DFT results

When HfVSi2C4 (P3m1) is calculated with SevenNet-0 (machine-learned potential), the bulk modulus B_0 is 209 GPa.

When Cs2CaS2O8 (R-3m) is calculated with MACE-MPA-0 (machine-learned potential), the bulk modulus B_0 is 33 GPa.

When ScTlGeI6 (P312) is calculated with PET-MAD-S 1.6 (machine-learned potential), the bulk modulus B_0 is 11 GPa.

When Pd2AuIn (P4/mmm) is calculated with PBEsol, the bulk modulus B_0 is 167 GPa.

When Cu3RhAl4 (Cmmm) is calculated with PBEsol, the bulk modulus B_0 is 154 GPa.

When BaV2F6 (P-31m) is calculated with PBEsol (remark: not the ground state), the bulk modulus B_0 is 66 GPa.

We ran PBEsol on Y2RuPdZn (Imm2) and found that its bulk modulus B_0 is 110 GPa.

We ran PBEsol on Cs2GaCl5 (I4mm) and found that its bulk modulus B_0 is 11 GPa.

When PbCdBr2I2 (C2/m) is calculated with rVV10, the bulk modulus B_0 is 19 GPa.

We ran PET-OMAD-S (machine-learned potential) on ScRh3B2 (P6/mmm) and found that its bulk modulus B_0 is 224 GPa.

When MgSc3Co2 (P4/mmm) is calculated with PET-OMat-S (machine-learned potential), the bulk modulus B_0 is 71 GPa.

We ran PBEsol on Cd2MgSeTe2 (P3m1) and found that its bulk modulus B_0 is 42 GPa.

We ran LDA on Ga5SbAs4 (I-4) and found that its bulk modulus B_0 is 69 GPa.

When Mg2ScTi3C2Sn2 (Fmmm) is calculated with SevenNet-0 (machine-learned potential), the bulk modulus B_0 is 134 GPa.

When Cd3In2O6 (R3m) is calculated with SevenNet-l3i5 (machine-learned potential), the bulk modulus B_0 is 116 GPa.

We ran HSE06 on Cs2RhF5 (P4/mmm) and found that its bulk modulus B_0 is 24 GPa.

We ran vdW-DF2 on HfPtPd2 (P4/mmm) and found that its bulk modulus B_0 is 153 GPa.

We ran PET-OMAD-S (machine-learned potential) on Hf2ZrRh (P4/mmm) and found that its bulk modulus B_0 is 119 GPa.

We ran PET-OMAD-S (machine-learned potential) on SrS3 (P-421m) and found that its bulk modulus B_0 is 45 GPa.

When InAl2P2N (Imm2) is calculated with r2SCAN, the bulk modulus B_0 is 104 GPa.

When BAl3P3Sb (P3m1) is calculated with HSE06, the bulk modulus B_0 is 83 GPa.

We ran MACE-MPA-0 (machine-learned potential) on Ag6BiSb (Pmm2) and found that its bulk modulus B_0 is 67 GPa.

We ran rVV10 on InPbCrF6 (P3) and found that its bulk modulus B_0 is 22 GPa.

In experiments on Ge (Fd-3m), the bulk modulus is 77 GPa (298 K). We ran LDA on Ge and found that its bulk modulus B_0 is 72 GPa.